Simulation summary

[r2SCAN+rVV10] Q³ α-cristobalite SiO₂(101) surface (4.9 SiOH nm⁻²), band of the rock of CH3 bonded to Si (mixed with the antisymmetric Si-C stretch of CH3 bonded to Si; the 2nd highest in wavenumber of 3 such; 2 modes per cell) at the reacting site before the step O-SiMe3* + AlCl3 → O-AlCl2* + SiMe3Cl (earlier: SiMe3(NMe2) binds at O-H and loses NMe2 as HNMe2), 1.6 nm² cell (remark: such values missed their lab check in r2SCAN+rVV10): minimum harmonic wavenumber among the band's modes = 758 cm-1, highest harmonic frequency in the band = 768 cm-1
[optB88-vdW//rev-vdW-DF2] reaction Mo(HN(CH3)2)(N(CH3)2)2(NH2)* → Mo(N(CH3)2)2(NH2)* + HN(CH3)2* on Mo/N-terminated β-Mo2N(001) (remark: this method puts whole depositions too far uphill): energy of reaction with all species adsorbed separately = -0.44 eV
[r2SCAN with a full core hole] amorphous In-Ga-O with In:Ga = 1:2, O atom (neighbours Ga at 1.80 Å (which has 4 O), Ga at 1.83 Å (4 O), In at 2.22 Å (4 O); 3.0 Å from the defect) at an O vacancy (charge 0; the missing O was bonded to 1 In and 3 Ga; nearest metals In at 1.8 Å, Ga at 1.9 Å, Ga at 2.3 Å, Ga at 2.3 Å and Ga at 3.2 Å), 1 eV broadening, energy scale calibrated to ZnO's measured peak (remark: not checked against measurements; a learned potential made the glass): O K-edge absorption intensity at the top of peak 1 of 4 (as a cross section) = 0.85 Mb, oxygen K-edge photoabsorption cross section at peak 2 of 4 = 1.04 Mb, peak absorption cross section σ_peak at the oxygen K edge (3rd peak out of 4) = 0.53 Mb, O K-edge NEXAFS peak height (absolute cross section, 4th of 4 peaks) = 0.43 Mb
[GGA-PBEsol] gallium solute at the Σ5 (210)[001] coincidence-site-lattice symmetric tilt boundary in bcc molybdenum, one solute atom per 0.89 nm² (remark: only its sign in r2SCAN was checked against measurements): ΔW_sep per solute atom (Rice-Wang), solute at the most stable site of either fracture surface, negative for embrittlement = -1.22 eV
[GGA-PBEsol] otherwise pristine 2×1-reconstructed silicon (001) surface, band of the bend of SiH bonded to two Si and Sn (the higher in wavenumber of 2 such; one mode per cell) at the reacting site before the step H* + H* → H2(g) (at the two atoms of one dimer (Si-H and Sn-H)), 2.4 nm² cell (remark: not checked against measurements; rough, from few k-points): IR intensity per cell summed over both in-plane directions = 420 km/mol
[PBEsol at r2SCAN's lattice] MgO (space group Fm-3m), Al on Mg's site next to interstitial H, charge 0, Cs symmetry: mean bond length d_H–Mg from the defect H to its 3 nearest Mg atoms (78-atom host supercell, 1×1×1 k-mesh) = 1.754 Å, smallest bond length r(Al–O) at the defect centre (78-site cell, one-point Brillouin-zone sampling) = 1.802 Å
[HSE06 on r2SCAN geometries] amorphous InGaZnO₄ generated with a cooling rate of 3 K/ps, Zn atom (bonded to 4 O; 3.59 Å from the defect) at an O vacancy holding one H (charge +1; as H on metal; the missing O was bonded to 1 In, 1 Ga and 1 Zn; nearest metals Zn at 1.8 Å, In at 2.0 Å, Ga at 2.5 Å, Ga at 3.3 Å and In at 3.7 Å) (remark: such values missed their lab check; a learned potential made the glass): ⁶⁷Zn quadrupole coupling C_Q (eQV_zz/h) = 22.7 MHz
[PBEsol ΔSCF on r2SCAN+rVV10 geometries] F/AlN(0001) at θ = 0.75 F per surface Al, Cl atom (bonded to Al) of intact adsorbed AlCl3, coverage 1.00 per nm² (remark: not checked against measurements; the slab has an unscreened polarization field; partly dissociated, with a bond stretched by over 18%; at best metastable, as a reacted form is lower; a bond of the surface opens): Cl 2p3/2 binding energy shift relative to Cl bonded to Al in gas-phase AlCl₃ = -1.15 eV
[PBEsol on rescaled r2SCAN geometries] hexagonal VSi₂ (vanadium disilicide) (space group P6₂22), suspended (101̄1)-oriented film, 1.07 nm in thickness,, 23 atomic layers, both faces Si-terminated and cut 0.60 Å above the next Si layer, 300 K, current along [1-210] (remark: not checked against measurements; functionals differ widely on its moments): ballistic conductance per unit width for a Fermi level shift of -0.2 eV = 4.32 G₀/nm, ballistic conductance per unit width for a Fermi level shift of -0.1 eV = 4.02 G₀/nm, ballistic conductance per unit width for a Fermi level shift of +0.1 eV = 1.94 G₀/nm, ballistic conductance per unit width for a Fermi level shift of +0.2 eV = 2.61 G₀/nm
[RPBE//r2SCAN+rVV10] LiF(100), ligand transfer F* + BFCl2 → Cl* + BF2Cl, which hands Cl to a top Li atom (originally bonded to 5 F), 1.18 nm² cell (remark: r2SCAN+rVV10 missed its lab check on barriers; a higher saddle may lie on the way; a lower path may exist; the saddle covers only a later part of the step): activation energy from the adsorbed state = 0.27 eV, saddle-point energy relative to the separated reactants = 0.21 eV
[r2SCAN+rVV10] F₂ adsorption on chlorinated rutile-phase TiO₂(110) (2.6 Cl_t and 2.6 Cl_br per nm²), coverage 0.87 per nm², intact (remark: at best metastable, as a reacted form is lower in r2SCAN+rVV10): net atoms-in-molecules (Bader) charge on the adsorbate = -0.09 e, vacuum level shift upon adsorption = -0.04 eV
[ωB97M-V/SMD//B3LYP-D4 with 12 explicit outer waters] neutral complex [MoO(C₆H₄O₂)(C₆H₅O₂)₂] in water, octahedral, singlet, ligand bound by 4 phenolic O and 1 phenolic OH, protonated at coordinated phenolic O and phenolic O; ligand, in any protonation state: catecholate: total IAO charge of the explicit outer hydration shell = -0.04 e